Calculations on the MoF$_4$Cl + Cl channel of gas-phase MoF$_4$Cl$_2$ dissociation with PBE0-D3(BJ)//ωB97X-D3(BJ) (remark: not checked against measurements) yield a D_0 of 1.80 eV.
Calculations on trimethylaluminium adsorbed on a full inhibitor layer of bis(dimethylamino)dimethylsilane (bound by SiMe2(NMe2)2 + H* → SiC4H12N* + C2H7N; 1.8 per nm²) on amorphous Al$_2$O$_3$ with 7.2×10¹⁴ OH/cm² (1.11 nm² surface unit cell) with transition-state theory on rev-vdW-DF2//r2SCAN+rVV10 (remark: not checked against measurements; one patch of a glass that a learned potential made; the slab has a lower form; with estimated vibrations) yield a molecular desorption activation energy from the local Arrhenius slope at 250 °C of 1.44 eV, a log10(k$_{des}$/s⁻¹) for molecular desorption at 150 °C of 2.6, a log10(k$_{des}$/s⁻¹) for molecular desorption at 250 °C of 5.9 and a log10(k$_{des}$/s⁻¹) for molecular desorption at 350 °C of 8.2.
Calculations on a surface O atom (bonded to Ga and 2 In; 2.9 Å below the adsorbate-free surface's top heavy atom) beside reacted InEt3 (split into C4H10In (on O) and C2H5 (on In)) on bare amorphous InGaZnO4 (coverage 0.86 per nm²) with PBEsol ΔSCF on r2SCAN+rVV10 geometries (remark: its lab check passed, but had no case like this; one small patch, and a learned potential made the glass; other products may be lower) yield an O 1s BE (vs. E$_{vac}$ of the adsorbate-free surface, one-point calibration to experiment) of 535.96 eV and an O 1s core-level shift with respect to the substrate line of -0.13 eV.
Calculations on a C atom (in C7H19HfN2O; bonded to 3 H and C; one of 2 alike) of the adsorbed product of the step O-Hf(NEtMe)3* + MeOH → O-Hf(NEtMe)2(OMe)* + HNEtMe (earlier: Hf(NEtMe)4 binds at O-H and loses NEtMe as HNEtMe) on α-cristobalite SiO2(101) with 4.9 single silanols per nm² (coverage 0.61 per nm²) with PBEsol ΔSCF on r2SCAN+rVV10 geometries (remark: not checked against measurements; the product may have lower forms) yield a C 1s binding energy shift relative to C bonded to 3 H and one C in gas-phase Hf(NEtMe)4 of -0.47 eV.
With rev-vdW-DF2//r2SCAN+rVV10, we obtain for the etch step (*N)2(*NH)Si(OCH3) + HF(g) → (*N)2(*NH)SiF + CH3OH(g) (HF replacing OCH3) on β-Si3N4(0001) with 6.0 NH2 and 6.0 NH per nm² (1.50 nm² cell) (remark: r2SCAN+rVV10 missed its lab check on barriers) an energy barrier from the adsorbed reactants to the transition state of 1.79 eV, a transition state energy E$_{TS}$ referenced to the free reactants of 1.12 eV and a backward activation energy E$_a$,b (adsorbed products as reference) of 1.97 eV.
Calculations on the gas-phase reaction CF4 → CF3 + F with PBE0-D3(BJ) yield a bond dissociation enthalpy (BDE) at 298 K of 525.4 kJ/mol and an entropy of reaction at 298 K and 1 bar of 162 J/(mol K).
Calculations on the reaction O-H* + HfCl4 → O-HfCl3* + HCl at a full inhibitor layer of ethanethiol (bound by EtSH + OH* → C2H5S* + H2O; 3.3 per nm²), less one molecule per cell, on amorphous HfO$_2$ with 6.7×10¹⁴ OH/cm² (1.19 nm² periodic slab, gas held at 10 Pa) with transition-state theory on optB88-vdW//r2SCAN+rVV10 (remark: not checked against measurements; one patch of a glass that a learned potential made; with estimated vibrations) yield a lg(r$_{net}$ / s⁻¹) per site, competing pathways excluded, T = 150 °C of -3.0, a lg(r$_{net}$ / s⁻¹) per site, competing pathways excluded, T = 250 °C of 0.0 and a lg(r$_{net}$ / s⁻¹) per site, competing pathways excluded, T = 350 °C of 2.1.
Calculations on an O vacancy (charge +1; the missing O was bonded to 1 In, 1 Ga and 2 Zn; nearest metals Ga at 1.7 Å, Zn at 2.3 Å, In at 2.4 Å, Zn at 2.5 Å and Zn at 3.3 Å) in amorphous In-Ga-Zn-O (In:Ga:Zn = 4:1:1) with LAK on r2SCAN geometries (remark: not checked against measurements; a learned potential made the glass; it may ionize in a larger cell; this form is never the stable one in HSE06) yield a square root of the second central moment of the full EPR spectrum due to In, Ga and H hyperfine interactions of 65.8 mT, an RMS field spread σ$_B$ of the whole In, Ga and H EPR hyperfine pattern about its center of gravity (largest single-nucleus contribution excluded) of 38.5 mT and a spin PR (fraction of the ~170-atom supercell) of 0.053.
Calculations on NH2 adsorbed on AlN(0001), with NH2 on three in four of the top Al atoms and NH3 on the rest (coverage 1.00 per nm², intact) with r2SCAN+rVV10 (remark: the slab has an unscreened polarization field) yield a shortest hydrogen bond donated by surface N-H groups, H···N distance of 2.33 Å and a maximum change in N–H bond length upon adsorption of -0.001 Å.
With PBE0-D3(BJ), we obtain for the gas-phase reaction TiCp2F2 → TiCp2F + F a r(Ti-F), leaving ligand, reactant geometry of 1.818 Å, a total Wiberg-Mayer bond order to the leaving ligand of 0.75, a relaxed force constant of the breaking bond of 302 N/m, a net charge on the dissociating ligand in the undissociated reactant from Bader analysis of -0.69 e and a ΔE$_{elec}$ for dissociation into unrelaxed fragments of 501 kJ/mol.
Calculations on the gas-phase reaction SiMeCl3 + HF → SiFCl3 + CH4 with r2SCAN-D4//PBE0-D3(BJ) yield a ΔH$_{rxn}$ at 298 K of -126.1 kJ/mol.
With DFT-PBEsol, we obtain for polar Pca2₁ HfO$_2$ with cation-site fractions of 6.25% Mg and 12.5% Ta (0 GPa, Hf$_{26}$Ta$_4$Mg$_2$O$_{64}$ quasirandom supercell, single configuration) (remark: not checked against measurements) a B$_H$ of 204 GPa and a modulus of rigidity (Hill average) of 106 GPa.
With HISS, we obtain for an O vacancy close to the interface between SiO$_2$ and 4H-SiC(11$\bar{2}$0) (0.0 Å into the amorphous SiO2 from interface 1, total charge 0, reaction: Si-Si + H2 → Si-H + H-Si) (remark: one path at one site in one model; may include a change elsewhere in the stack; not checked against measurements) an energy of the transition state relative to the final state of 2.11 eV.
Calculations on gaseous PH2(OSiMe3) (name: (trimethylsiloxy)phosphine) with ωB97X-D3(BJ) yield a charge on the P atom from Hirshfeld population analysis (HPA) of 0.15 e, a Hirshfeld charge q per single-atom H ligand on the central P of -0.02 e and a Hirshfeld charge on the trimethylsiloxo ligand of -0.11 e.
Calculations on the (O$_\text{i}$–C$_\text{i}$) defect complex in 4H-silicon carbide (4H polytype, charge 0, on the C site with 4 Si at 1.88 to 1.90 Å, atom: C with 2 C at 1.52 to 1.53 Å and 2 Si at 1.72 to 2.01 Å, part of the defect) with HSE06 ΔSCF on r2SCAN geometries (remark: such values missed their lab check) yield a C 1s core-level shift with respect to the site-averaged pristine bulk value of -0.45 eV.
Calculations on tetragonal (P42/nmc) Hf0.5Zr0.5O2 with Gd on 12.5% of the cation sites and compensating vacancies on 3.12% of the O sites (clamped to the polar phase's (111) plane at -2% biaxial strain, in its own lowest orientation, one quasi-random Hf14Zr14Gd4O62 cell) with DFT (r2SCAN) (remark: not checked against measurements; the tetragonal cell is distorted, and is tetragonal only on average; nearer to cubic than to tetragonal) yield a smallest pseudocubic lattice constant of 5.111 Å, a middle pseudocubic lattice parameter of 5.137 Å and a long-axis lattice parameter of the pseudocubic cell of 5.150 Å.
Calculations on the reaction Hf-O + HCl → Hf-Cl + H-O of one molecule with one Hf-O bond in HfSiO$_4$ with an amorphous structure (at one 2.11 Å bond picked as typical, with the attacked Hf bonded to 6 O, and the leaving O to 1 Si and 2 Hf at angles of 92° and 135° to the bond, before the molecule comes) with r2SCAN+rVV10 (remark: a learned potential made the glass) yield an atoms-in-molecules (AIM) charge on the Hf undergoing attack of 2.69 e and a Bader charge on the leaving O atom of -1.49 e.
With RPBE on rescaled r2SCAN geometries, we obtain for a free-standing 1.95 nm thick (001) film of MoSi2 (I4/mmm) (15 atomic layers, both faces Si-terminated and cut 1.29 Å above the next Mo layer) (remark: not checked against measurements) an energy ΔE above the bulk crystalline phase (T = 0 K) of 0.188 eV per atom and an effective surface energy γ$_{eff}$ at 0 K (excess energy per nominal area) of 2.17 J m⁻².
With rev-vdW-DF2//r2SCAN+rVV10, we obtain for the reaction Si2H6(g) + Cl* → SiH3* + SiH3Cl(g) (exchange with a surface group; the two bonds swap partners) at a surface Ge atom next to Ge on Cl-covered Si(001)-2×1 (2.36 nm² cell) (remark: not checked against measurements; includes a rearrangement after desorption) an energy cost of desorbing the gaseous product from the surface of -0.18 eV.
Calculations on gaseous Ga(vinyl)3 (name: trivinylgallium) with binary-encounter-Bethe (BEB) theory on Hartree-Fock orbitals with an ωB97M-V threshold (remark: not checked against measurements) yield a total electron impact ionisation cross-section at 70 eV of 17.5 Å², a total electron impact ionisation cross-section at 100 eV of 17.0 Å², a total electron impact ionisation cross-section at 200 eV of 13.5 Å², a total electron impact ionisation cross-section at 500 eV of 8.04 Å² and a total electron impact ionisation cross-section at 1000 eV of 4.95 Å².
Calculations on a parallel bilayer of WSi2N4 on MoSi2N4 in AbBcBbA AbBcBbA stacking (sites labeled bottom to top, uppercase for anions and lowercase for cations, strained to the same lattice parameter) with optB86b-vdW (remark: not checked against measurements; sensitive to the choice of valence shells) yield an energy relative to AbBcBbA BcCaCcB stacking of 58.44 meV per unit cell and an interlayer separation measured between the facing planes of atoms of 3.464 Å.
Calculations on the reaction Zr-O + H2O → Zr-OH + H-O of one molecule with one Zr-O bond in ZrO$_2$ with an amorphous structure (product structure, from one representative bond of length 2.05 Å between the attacked Zr (bound to 6 O) and the departing O (bound to 3 Zr, at 99° and 125° to the bond)) with r2SCAN+rVV10 (remark: a learned potential made the glass; other bonds change too; the attacked bond doesn't fully break) yield an atoms-in-molecules (AIM) charge on the Zr undergoing attack of 2.67 e, a Bader charge on the leaving O atom of -1.34 e, a Bader charge of the molecule-derived O of -1.37 e and a Bader charge of the transferred hydrogen of 0.62 e.
Calculations on the reaction of the F⁻ anion with Ge(SiH$_3$)F$_2$–SiH$_3$ (model compound for SiGe) that cleaves the Ge–Si linkage in water (3 extra explicit H2O, [etchant] = 1 M, associative alternative to the lowest pathway found) with r2SCAN-D4/SMD//B3LYP-D4 (remark: this method missed its lab check; rough, as a constrained structure stands in for a saddle; ωB97M-V's barriers for Ge and SiGe are far above those from measured etch rates) yield an activation free energy at 25 °C (largest rise from the reactants or any earlier minimum) of 133.5 kJ/mol.
With PBE0-D3(BJ)//ωB97X-D3(BJ), we obtain for the gas-phase dissociative electron attachment e⁻ + InCpMe → InCp + CH3⁻ (remark: not checked against measurements) a thermochemical onset at 0 K of 0.30 eV.